First-principles data

compound	space group	system	theory	remark	result
uncovered (110) surface of TiO2 with the rutile structure	-	ordered monolayer of the carboxylic acid C7H5F9O2 (R-COOH → RCOO* + H*, R = 1H,1H,2H,2H-perfluorohexyl, H* on a surface anion), 2-molecule cell, 3.49 molecules/nm²	rev-vdW-DF2	this kind of calculation missed its lab check; sensitive to the slab's thickness; such tilts were far too large; protons moved, so the layer isn't quite the equation's product	mean θ_tilt (tail axis to surface normal) 25.5 degrees
α-cristobalite SiO2(101) with 4.9 single silanols per nm²	-	etch step (*O)SiF(CH3)2 + H2O(g) → *OH + SiF(CH3)2(OH)(g) (H2O breaking the last Si-O back bond), 1.63 nm² cell	HSE06-D3(BJ)//r2SCAN+rVV10 with a CCSD(T) cluster correction	not checked against measurements	binding energy of the reactant to the surface (negative if bound) -0.64 eV; E(separated products) − E(separated reactants) 0.55 eV; energy change on forming the adsorbed products from the separated reactants -0.26 eV; E_des of the gaseous product 0.81 eV
reaction Al(dmap)I* → Al(dmap)* + I* on Al/Cu-terminated η2-CuAl(001) (axes b < c < a)	-	dmap: 1-dimethylamino-2-propoxide	optB88-vdW//rev-vdW-DF2	the same calculation in rev-vdW-DF2 missed its lab check; the saddle has no imaginary mode on a rigid slab	transition-state energy relative to the adsorbed reactant 0.30 eV
bond scission step AlH(CH3)2* → Al(CH3)2* + H* on the Al/Rh-terminated (110) facet of RhAl at an initial coverage of 5.9 Cl* per nm²	-	surface cell area 1.01 nm²	rev-vdW-DF2	this method missed its lab check on clean surfaces' barriers; the layer rearranges into a higher form than its reference, and a lower one may exist; the clean surface's value is doubtful	E_TS(covered) − E_TS(clean), both relative to the gas phase 0.23 eV
pristine Pd(111)	-	surface Pd atom (bonded to 9 Pd, and to Si of the adsorbate; 0.1 Å above the adsorbate-free surface's top heavy atom; one of 3 alike) beside reacted SiCl4 (split into Cl3Si (on Pd) and Cl (on Pd)), adsorbate coverage of 0.95 per nm²	PBEsol ΔSCF on r2SCAN+rVV10 geometries	its lab check passed, but had no case like this; other products may be lower	BE(Pd 3d5/2) relative to the Fermi edge with single-line experimental calibration 335.27 eV; ΔBE(Pd 3d5/2) vs. the substrate peak 0.19 eV
amorphous InGaZnO4 with a low mass density of 5.24 g cm⁻³	-	O atom (bonded to 1 In, 1 Ga and 2 Zn; 3.76 Å from the defect) at an O vacancy holding one H (charge -1; as H on metal; the missing O was bonded to 1 In, 1 Ga and 1 Zn; nearest metals Ga at 1.5 Å, Zn at 1.7 Å, In at 2.3 Å, Zn at 3.0 Å and Zn at 3.3 Å)	r²SCAN	not checked against measurements; a learned potential made the glass; it may ionize in a larger cell; metals trap two of the electrons, and in HSE06 such forms are almost never as stable as charge +1; without the cell's charged background, about 0.2 eV higher per unit of positive charge; with the core hole its sign may differ	O 1s binding energy shift in the initial-state approximation, relative to the O mean in the pristine film -0.06 eV; O 1s binding energy shift in the initial-state approximation, relative to the same atom without the defect -0.11 eV
tetragonal SrTiO3	I4/mcm, No. 140	titanium-site mercury (Hg_Ti), spin magnetic moments of 1 and 0 μB in charge states -1 and -2, respectively	r²SCAN	one charge is never the lowest (negative U); depends on the cell's size; may include a distortion of the host itself; such values missed their lab check	relaxation energy in charge state -1, from the equilibrium geometry of charge state -2 0.74 eV; Huang–Rhys factor in charge state -1, starting from the geometry of charge state -2 33; ħω_eff, charge state q = -1, along the -1/-2 configuration coordinate 14 meV; relaxation energy in charge state -2, from the equilibrium geometry of charge state -1 0.90 eV; Huang–Rhys factor in charge state -2, starting from the geometry of charge state -1 41; ħω_eff, charge state q = -2, along the -1/-2 configuration coordinate 16 meV
gaseous Mo(CH3N(CH3)NH)Br3	-	-	r2SCAN-D4//ωB97X-D3(BJ)	the singlet is spin-contaminated, so the true gap may be twice this	singlet–triplet energy difference (singlet minus triplet) 39.1 kJ/mol
polar orthorhombic HfO2	Pca21, No. 29	hydrogen interstitial complexed with hafnium-site titanium (H_i–Ti_Hf), charge +2, spin 1/2, about C1 symmetry, nucleus: Ti with 7 O at 1.89 to 2.43 Å and 1 H at 2.33 Å, part of the defect, 2.07 Å from the atom with the most spin	HSE	transition-metal guests' couplings missed their lab check; much of the isotropic part may be the PAW potential's error; the electron may be partly the host's own; the orbital term is left out, and may be large	⁴⁷Ti principal hyperfine coupling constant (smallest in magnitude) 4.21 MHz; intermediate-magnitude principal value of the ⁴⁷Ti hyperfine tensor 4.69 MHz; largest-magnitude principal value of the ⁴⁷Ti hyperfine tensor 5.18 MHz; core-polarization (CP) term of the ⁴⁷Ti contact hyperfine interaction -2.41 MHz
Al silicate Si-O scission by F⁻(aq) (cluster model SiF3-OAl(OH)2(H2O))	-	3 additional explicit H₂O, etchant at 1 mol L⁻¹, associative reaction path	r2SCAN-D4/SMD//B3LYP-D4	this method missed its lab check; the metal has fewer neighbors than in many solids, so may react far more easily than its film; the metal may hold too few waters; forms with a further bridge, which can be much lower, were left out	maximum Gibbs energy rise from the reactants or any minimum to a later transition state at 25 °C 30.4 kJ/mol; log10(k_Eyring/s⁻¹) per bond at 25 °C with 1 mol/L etchant 7.5
a CuInP2S6-type monolayer of CuBiP2Se6 in its polar form	-	the polar form is taken with its dipole pointing up, in an applied vertical field D/ε0, positive upward, atoms held fixed, steps are vacuum above minus below, without the applied field's own drop	DFT-LDA	not checked against measurements	dipole potential step at E_ext = 2 V/nm 1452.7 mV
(10-14) facet of MgCl2	-	reaction Mg* + PF3(g) → Mg(PF3)* at a top Mg atom (originally bonded to 5 Cl), 1.56 nm² surface cell	RPBE//r2SCAN+rVV10	not checked against measurements	energy of reaction for ligand uptake 0.08 eV
substitutional F at the S site in a freestanding 2H-MoS2 monolayer under a compressive biaxial strain of 2%	-	-	HSE	a lower bound, as the guest's own compounds aren't counted; not checked against measurements	E_f (q = 0, Mo-rich, μ_F from F2 gas) -1.86 eV; E_f (q = 0, S-rich, μ_F from F2 gas) -0.42 eV
interstitial H in amorphous In-Ga oxide (In:Ga = 3:1)	-	180-atom sample no. 1, Fermi level at the conduction band minimum, against ½H2	HSE06 (relaxed in HSE06)	a learned potential made the glass; the activation energy is too high, to judge by measurements	ΔE_f(min) + ΔE_m(long-range) for charge state +1 -0.08 eV
Hf diffusion along the coincidence interface of Cu(111) with N-terminated TiN(111)	-	matched at 4:3 surface cells, rotated by 30°, TiN strained by -2.4% and -2.4%	RPBE	the same calculation in r2SCAN missed its lab check; an idealized interface	segregation energy from the Cu lattice interior, most stable bulk site as reference (negative = stable segregation) -2.99 eV
bare (110)-oriented NiAl surface	-	ordered monolayer of the alkyne C14H26 (R-C≡CH → RCC* + ½ H2, R = dodecyl)	optB88-vdW on rev-vdW-DF2 geometries	this kind of calculation missed its lab check	packing density with the lower energy per molecule (3.46 vs. 4.33) 4.33 molecules/nm²
TS2 of ClO⁻-mediated oxidation of the Ge-Si bond in the Ge(SiH3)2(OH)-SiH3 cluster (SiGe model) in aqueous solution	-	3 further explicit waters, etchant at 1 mol/L, multistep oxidation; at this point: Ge-O forms, Ge-Si breaks and O-Cl breaks	ωB97M-V/SMD//B3LYP-D4	-	Wiberg bond index of the Ge–Si bond to the leaving group 0.78; IAO atomic charge at the Ge centre 0.25 e; IAO-derived partial atomic charge on the Si being displaced 0.62 e; Wiberg index for the partially formed Ge-O bond 0.09
a-SnO2	-	reaction Sn-O + H2 → Sn-H + H-O of one molecule with one Sn-O bond, for one 2.03 Å Sn–O linkage taken as typical, its attacked Sn starting with 6 bonds to O and its outgoing O with 3 to Sn at 107° and 127° to the linkage, once the molecule has reacted	r2SCAN+rVV10	a learned potential made the glass; other bonds change too; reducing the cations instead may be far more favourable; the attacked bond doesn't fully break	Bader charge on Sn at the site of attack 2.35 e; QTAIM charge of the leaving O atom -1.29 e; Bader charge on the attacking H atom of the molecule -0.32 e; transferred-H Bader charge 0.62 e
reaction Ti(CH3CH(CH3)O)4(g) + 7/2 N2H4(g) → TiN(s) + 4 CH3C(CH3)O(g) + 6 NH3(g)	-	-	optB88-vdW//rev-vdW-DF2	this method missed its lab check, putting depositions too far uphill	electronic contribution to the reaction energy -2.24 eV; thermodynamic driving force as ΔG of reaction at 200 °C, each gas at 1 bar -6.99 eV; thermodynamic driving force as ΔG of reaction at 300 °C, each gas at 1 bar -7.87 eV; thermodynamic driving force as ΔG of reaction at 400 °C, each gas at 1 bar -8.74 eV
single F atom inserted into amorphous Ta50C25N25	-	single-cell value, site of lowest energy, neighbors Ta (2.12 Å), Ta (2.16 Å), Ta (2.52 Å)	r²SCAN	a most stable site has a host atom moved to another place, and a lower one may have been missed; a learned potential made the glass	Bader charge Q_B of fluorine -0.79 e; approx. partial volume V_F 9.7 Å3; maximum host-atom displacement (Ta atom) 2.08 angstrom
Si3N4 film on the Si(001) substrate	-	N atom (bonded to 1 H at 1.01 Å and 2 Si at 1.72 to 1.73 Å; bonded to the added H; 0.4 Å into the amorphous Si3N4 from the interface) at interstitial H (charge 0; spin moment 1 μB; 0.3 Å into the Si from the interface) in a stack	HSE06 ΔSCF	atoms' shifts narrowly missed their lab check; one small model of the interface; the mean of any spin-split line; the H stays a proton, with its electrons on the stack's own atoms	N 1s binding energy shift relative to the average inside the defect-free amorphous Si3N4 -0.21 eV
bare Al(111)	-	surface Al atom (bonded to H and 9 Al; level with the adsorbate-free surface's top heavy atom) beside the adsorbed product of the step OMe* → H2C=O* + H* (earlier: OMe is adsorbed alone), coverage 0.91 per nm²	r2SCAN+rVV10	the product may have lower forms	internuclear distance of the aluminum-hydrogen bond 1.79 angstrom; shortest Al–Al bond length 2.70 angstrom; longest Al–Al bond 3.00 angstrom
perovskite-type SrTiO3 in which neodymium replaces 3 of the strontium atoms and aluminum replaces 3 of the titanium atoms in 8 formula units	-	stress-free P1 structure, one SQS configuration, axes of the pseudocubic cell with a ≤ b ≤ c	r2SCAN+rVV10	not checked against measurements; omits the quantum motion that keeps real SrTiO3 non-polar; includes local shifts around the defects	average polar displacement of Ti along a 0.001 angstrom; mean polar off-centring of titanium along the b axis 0.003 angstrom; average Ti polar off-centering along c 0.008 angstrom
missing sulfur atom with 2 added hydrogen atoms near the monolayer-MoS2/amorphous-SiO2 interface	-	1.5 Å from interface 1 in monolayer MoS2	r2SCAN+rVV10	one site in one model; shallow levels aren't counted	equilibrium charge state at E_F = E_VBM of monolayer MoS2 2 e; stable charge state with the Fermi level at the conduction band minimum of monolayer MoS2 -1 e
Ru	P63/mmc	free-standing 0.68 nm thick (11-20) film, 5 atomic layers, with 5 H atoms/nm² adsorbed in an ordered layer on the top face	r²SCAN	magnetic here, unlike the bulk, perhaps spuriously	relaxed interlayer spacing d_1,2 (layers numbered from the top) 1.278 angstrom; relaxed interlayer spacing d_2,3 (layers numbered from the top) 1.353 angstrom; relaxed interlayer spacing d_3,4 (layers numbered from the top) 1.348 angstrom
2H-MoTe2	P63/mmc, No. 194	molybdenum-site gold (Au_Mo)	r2SCAN+rVV10	-	QTAIM charge of the Au atom with the defect in the +1 charge state -0.38 e; QTAIM charge of the Au atom with the defect in the 0 charge state -0.39 e; QTAIM charge of the Au atom with the defect in the -1 charge state -0.38 e
potassium in place of an niobium atom in amorphous NbN	-	arithmetic mean over sites	RPBE on r2SCAN geometries	not checked against measurements; a learned potential made the glass	E_sub with μ_K and μ_Nb set to the bulk elements 3.77 eV
zinc-blende CdS	F-43m, No. 216	potassium interstitial (K_i), chemical potentials referenced to the elemental phases	HSE	a lower state may be missing; not checked against measurements	defect formation enthalpy with the Fermi energy at midgap 0.11 eV; energetically most favorable charge state, Fermi level halfway between VBM and CBM 1 e; energy of formation for net charge +1 with the electron chemical potential at the VBM -0.94 eV
pristine Ta(110)	-	ordered monolayer of the carboxylic acid C13H26O2 (R-COOH → RCOO* + ½ H2, R = dodecyl), 2-molecule cell, 5.21 molecules/nm²	BEEF-vdW on rev-vdW-DF2 geometries	not checked against measurements; a carboxylate has bent over, and binds through its carbon too	reaction energy per molecule relative to the uncoated surface and gas-phase molecules (negative = favorable) -3.45 eV
gas-phase dissociation V(NtBu)Br3 → VBr3 + NtBu	-	-	r2SCAN-D4//ωB97X-D3(BJ)	not checked against measurements; the double hybrid and the other functionals disagree	BDE at 0 K 4.24 eV
a-WO3	-	reaction W-O + H2 → W-H + H-O of one molecule with one W-O bond, attack at the W of one WO5 unit, 2.02 Å bond taken as typical, leaving O shared by 2 W with a bridging angle of 170°	r2SCAN+rVV10	a learned potential made the glass; its cells are open ones, with large voids	ZPE correction to the energy of the unreacted molecule next to the bond (relative to the free gas and bare glass) 0.04 eV
ordered Hf0.5Zr0.5O2	Pc, No. 7	hafnium-site tungsten complexed with zirconium-site lanthanum (W_Hf–La_Zr), polar orthorhombic phase, Hf and Zr in alternate (001) planes, charge 0, spin 1/2, about C1 symmetry, nucleus: Zr with 7 O at 2.03 to 2.26 Å, 3.46 Å from the atom with the most spin	HSE	hardly checked against measurements for such a metal; the isotropic part lacks core polarization	anisotropic component (A∥ − A_iso)/2 of the ⁹¹Zr hyperfine tensor -0.67 MHz